DFT results

Crystal, Case, Theory, Remark, Result
gaseous CoH(CO)3⁺, "doublet, cation of: tricarbonylhydridocobalt", ωB97X-D3(BJ), -, Co Hirshfeld charge 0.28 e; H Hirshfeld charge 0.01 e; minimum Hirshfeld charge on a single CO ligand 0.23 e; Hirshfeld charge of the most positive CO ligand 0.24 e; Hirshfeld N_α − N_β for the Co atom 1.08; Hirshfeld N_α − N_β for the H atom -0.05
gaseous CoH(CO)3⁻, "doublet, anion of: tricarbonylhydridocobalt", ωB97X-D3(BJ), -, Co Hirshfeld charge -0.20 e; H Hirshfeld charge -0.11 e; sum of the C and O Hirshfeld charges in each carbonyl ligand -0.23 e; Hirshfeld N_α − N_β for the Co atom 0.77; Hirshfeld N_α − N_β for the H atom 0.00; Hirshfeld spin per CO 0.08
gaseous Co(SiCl3)(CO)3⁻, "doublet, anion of: tricarbonyl(trichlorosilyl)cobalt", ωB97X-D3(BJ), -, Co Hirshfeld charge -0.16 e; Hirshfeld charge on the trichlorosilyl ligand -0.45 e; sum of the C and O Hirshfeld charges in each carbonyl ligand -0.13 e; Hirshfeld N_α − N_β for the Co atom 0.80; Hirshfeld spin population on the trichlorosilyl ligand 0.03; Hirshfeld spin per CO 0.06
gaseous Co(OH)2⁻, "triplet, anion of: dihydroxocobalt", ωB97X-D3(BJ), -, Co Hirshfeld charge -0.15 e; Hirshfeld group charge of each hydroxido ligand -0.43 e; Hirshfeld N_α − N_β for the Co atom 1.92; net Hirshfeld spin on each coordinated OH group 0.04
gaseous Co(O)H2⁺, "triplet, rearranged, cation of: dihydridooxocobalt", ωB97X-D3(BJ), -, Co Hirshfeld charge 0.70 e; O Hirshfeld charge -0.17 e; Hirshfeld net atomic charge on each hydrogen 0.24 e; Hirshfeld N_α − N_β for the Co atom 1.99; Hirshfeld N_α − N_β for the O atom 0.01; Hirshfeld spin population per H atom 0.00
gaseous Co(CO)4⁺, "triplet, cation of: tetracarbonylcobalt", ωB97X-D3(BJ), a ground state's spin is unsure, Co Hirshfeld charge 0.21 e; minimum Hirshfeld charge on a single CO ligand 0.18 e; Hirshfeld charge of the most positive CO ligand 0.21 e; Hirshfeld N_α − N_β for the Co atom 1.86; lowest Hirshfeld ligand spin population ρ_s(CO) 0.02; highest Hirshfeld spin density on any one CO ligand 0.05
gaseous CoCl2, name: cobalt dichloride, ωB97X-D3(BJ), -, Co Hirshfeld charge 0.44 e; Hirshfeld net atomic charge on each chlorine -0.22 e; Hirshfeld N_α − N_β for the Co atom 2.68; Hirshfeld spin population per Cl atom 0.16
gaseous CoEt(CO)3⁺, "doublet, cation of: tricarbonyl(ethyl)cobalt", ωB97X-D3(BJ), -, Co Hirshfeld charge 0.15 e; Hirshfeld (stockholder) charge of the coordinated ethyl group 0.28 e; sum of the C and O Hirshfeld charges in each carbonyl ligand 0.19 e; Hirshfeld N_α − N_β for the Co atom 1.08; ethyl ligand spin population from Hirshfeld analysis -0.12; lowest Hirshfeld ligand spin population ρ_s(CO) 0.00